Simulation summary

Interstitial Ge in diamond cubic Si (Fd-3m) (net spin 1 μB at charge +1 and 0 μB at charge 0, in a metastable form at charge 0) was studied in r2SCAN + one-dimensional multiphonon theory with HSE06 coupling (remark: one charge is never the lowest (negative U); one vibration describes it poorly; from an extrapolated curve; near or past the s-wave limit, so it only shows fast capture; such values missed their lab check badly, and real capture can be far faster), where its direct MPE electron capture cross section at 300 K (initial charge +1) equals 1.6e-12 cm².

A Zn atom (with a share of the trapped electrons; neighbours O at 2.01 and 2.12 Å; nearest metal Zn at 2.44 Å; 1.78 Å from the defect) at an O vacancy (charge 0; the missing O was bonded to 1 Ga and 2 Zn; nearest metals Zn at 1.8 Å, Zn at 2.4 Å, Ga at 3.5 Å, Zn at 3.6 Å and Zn at 3.6 Å) in InGaZnO4 with an amorphous structure was studied in DFT (r2SCAN) (remark: not checked against measurements; a learned potential made the glass; it may ionize in a larger cell; includes a lasting rearrangement of the glass; with the core hole its sign may differ), where its initial-state contribution to the Zn 1s binding energy shift from the average over Zn atoms in the defect-free film equals 0.61 eV and its initial-state Zn 1s core-level binding energy shift relative to the same atom in the defect-free structure equals 0.50 eV.

near-interface V_O, amorphous HfO2 on 1L MoS2 (within amorphous HfO2 at 2.1 Å from interface 1, bonded neighbors of site: 3 Hf, EF − EV(monolayer MoS2) = 0, vs. molecular O2) was studied in HSE06+D3(BJ) (remark: one site in one model; a lower structure may be missing; not checked against measurements), where its defect formation energy E_f for q = +2 equals -0.36 eV.

Within optB88-vdW//rev-vdW-DF2, the reaction 3 MoO2I2(g) + SiH(CH3)3(g) → Mo(s) + 2 MoOI3(g) + SiO(g) + 3 CO(g) + 5 H2(g) (remark: this method missed its lab check, putting depositions too far uphill) is found to have a ΔE_rxn (electronic) of 9.04 eV, a Gibbs free energy change at 200 °C for gaseous reactants and products each at 1 bar of 3.53 eV, a Gibbs free energy change at 300 °C for gaseous reactants and products each at 1 bar of 2.58 eV and a Gibbs free energy change at 400 °C for gaseous reactants and products each at 1 bar of 1.63 eV.